Computed values

Task: estimate the r2SCAN result for ZnN$_{4}$H$_{8}$Br$_{2}$ (space group C2/m) ((001) biaxial strain, ε = +1%) (remark: doubtful).
Answer: orientationally averaged effective hole mass (harmonic average) 1.388 m₀

Task: estimate the RPBE result for K$_{2}$TaNbO$_{6}$ (space group R3m) ((0001) biaxial strain, ε = +4.5%).
Answer: orientationally averaged effective hole mass (harmonic average) 1.786 m₀

Task: estimate the r²SCAN+D3(BJ) result for HfCl$_{4}$ (space group P2/c) (remark: doubtful).
Answer: orientationally averaged effective hole mass (harmonic average) 1.718 m₀

Task: estimate the PBE+D3(BJ) result for W4Se7Te (space group P3m1) (+1% biaxial strain in the (0001) plane).
Answer: orientationally averaged effective hole mass (harmonic average) 1.057 m₀, strain energy per atom 2.680 meV/atom and ⟨σ$_{∥}$⟩ (tension positive) 2.146 GPa

Task: estimate the PBE result for Na$_{2}$TaNbO$_{6}$ (space group R3) (remark: doubtful).
Answer: orientationally averaged effective hole mass (harmonic average) 3.374 m₀

Q: What does PBEsol+U give for Ba$_{3}$Ti$_{2}$SnO$_{9}$ (space group Cmmm) (pressure: 10 GPa)?
A: The orientationally averaged effective hole mass (harmonic average) is 1.095 m₀.

Q: What does PBEsol give for SnGe$_{3}$O$_{8}$ (space group Immm) (under uniaxial strain of +1.2% in the [010] direction)?
A: The orientationally averaged effective hole mass (harmonic average) is 1.339 m₀, the strain energy per atom is 1.442 meV/atom and the σ$_{uniaxial}$ (tensile > 0) is 4.213 GPa.

Task: estimate the r2SCAN result for TiSi$_{3}$O$_{8}$ (space group P3) (remark: doubtful).
Answer: orientationally averaged effective hole mass (harmonic average) 2.130 m₀

Q: What does r2SCAN give for Y$_{2}$Sc$_{3}$Al$_{2}$InN$_{8}$ (space group Pmm2) (+5.4% shear, axes [100] and [010])?
A: The orientationally averaged effective hole mass (harmonic average) is 0.450 m₀, the strain energy per atom is 16.43 meV/atom and the shear stress is 8.329 GPa.

Task: estimate the PBE result for Ba$_{2}$SrTi$_{3}$O$_{9}$ (space group Cmmm) (remark: doubtful).
Answer: orientationally averaged effective hole mass (harmonic average) 1.193 m₀

Task: estimate the PBEsol result for Cs$_{2}$MnF$_{6}$ (space group Fm-3m) (remark: doubtful).
Answer: orientationally averaged effective hole mass (harmonic average) 6.753 m₀

Q: What does vdW-DF-C09 give for Hg$_{4}$GaVO$_{8}$ (space group F222) (+5.4% shear, axes [001] and [010]) (remark: doubtful: the differences between the cells may be largely numerical noise or rounding)?
A: The orientationally averaged effective hole mass (harmonic average) is 2.629 m₀.